DFT results

Q: What does PBEsol+DMFT give for D019 MoCo3 in P63/mmc, no. 194?
A: The max. long-lived d moment (PM state) is 0.240 μ_B, the largest instantaneous d-shell moment m_inst is 1.765 μ_B and the quasiparticle mass enhancement is 1.531.

Q: What does PBEsol+DMFT give for Fe3Co2Pt6Ni in Amm2, no. 38 (3 GPa)?
A: The max. long-lived d moment (PM state) is 2.608 μ_B and the largest instantaneous d-shell moment m_inst is 2.834 μ_B.